Computed values

- α-silicon nitride, -2.4% (0001) biaxial strain: DFT-PBE (remark: doubtful) strain-induced change in total energy 18.62 meV atom⁻¹